At the HSE03 level, Fe3As(0001) (P63/mmc) (thickness t = 4.2 Å) (remark: doubtful: it includes the strain energy of another functional's geometry) shows an E_surf of 1.16 J/m2.
According to PBEsol, a two-dimensional structure of InAsS3 has an EA of 4.68 eV.
At the PBEsol+D3(BJ) level, a neutral zinc-on-gold antisite defect (8-fold site) in Zn6Au4Sr (P-6m2) (supercell size: 33 atoms, reference: pure elements) (remark: doubtful: it includes the strain energy of another functional's geometry) shows an E_f of 0.64 eV.
According to PBEsol, the (110) surface of Co2ZnAl3 (P4/mmm) (6.1 Å film) has an E_surf of 1.74 J/m2.
At the HSE06 level, Ru2O5(100) (C2/m) (thickness t = 7.7 Å) shows an electron work function of 5.95 eV.
According to PET-MAD-S 1.6+D3(BJ) (machine-learned potential), barium-site sodium in cubic ZrBaO3 (on 1 of 8 sublattice sites) has a substitution energy of 4.08 eV.
According to DD-RSH-CAM, a neutral indium-on-aluminum antisite defect in ordered In0.75Al0.25N (Pmn21) (supercell size: 32 atoms) has a theoretical maximum bandgap in the neighbourhood of the Fermi energy of 1.469 eV and a theoretical E_LUMO − E_HOMO of 1.469 eV.
According to r²SCAN+D3(BJ), Pt3Ir(311) (Pm-3m) (thickness t = 11.7 Å) has an average DOS within approximately ±0.2 eV of the Fermi level of 1.337 states/eV per atom.